{"compound": "amorphous oxide of Ga and Zn in the atomic ratio 2:1", "system": "Ga atom (bonded to 5 O at 1.83 to 2.18 Å), defect-free quenched configuration #5", "method": "DFT-r2SCAN", "remark": "such values missed their lab check; a learned potential made the glass; the sign means little, as η is near 1", "⁷¹Ga quadrupolar coupling constant C_Q [MHz]": 18.6, "asymmetry parameter η of the electric field gradient tensor": 0.91}
{"compound": "amorphous Ga2O3", "system": "Ga atom (bonded to 6 O; to 5 O without the defect; 3.78 Å from the defect) at an O vacancy (charge +2; the missing O was bonded to 3 Ga; nearest metals Ga at 1.9 Å, Ga at 2.4 Å, Ga at 2.7 Å, Ga at 3.0 Å and Ga at 3.2 Å)", "method": "HSE06 on r2SCAN geometries", "remark": "such values missed their lab check; a learned potential made the glass", "⁷¹Ga quadrupolar coupling constant C_Q [MHz]": 15.2}
{"compound": "amorphous oxide with a metal composition of In:Ga:Zn = 4:1:1", "system": "Ga atom (bonded to 4 O; 3.65 Å from the defect) at interstitial H (charge -1; as H on metal; nearest metals Zn at 1.8 Å, In at 1.8 Å, Zn at 3.2 Å, Ga at 3.4 Å and Ga at 3.7 Å)", "method": "DFT-r2SCAN", "remark": "such values missed their lab check; a learned potential made the glass; usually not the lowest form at this charge; includes a lasting rearrangement of the glass", "⁷¹Ga quadrupolar coupling constant C_Q [MHz]": 16.1, "asymmetry parameter η of the electric field gradient tensor": 0.87}
{"compound": "amorphous oxide with a metal composition of In:Ga:Zn = 1:3:6", "system": "Ga atom (neighbours O at 1.82, 1.88, 1.89 and 1.89 Å; nearest metal Ga at 3.02 Å; 2.87 Å from the defect) at interstitial H (charge +1; as a hydroxyl; nearest metals Ga at 2.4 Å, Ga at 2.5 Å, Zn at 2.6 Å, Zn at 2.7 Å and Ga at 2.9 Å)", "method": "HSE06 on r2SCAN geometries", "remark": "such values missed their lab check; a learned potential made the glass", "⁷¹Ga quadrupolar coupling constant C_Q [MHz]": 10.0, "asymmetry parameter η of the electric field gradient tensor": 0.66}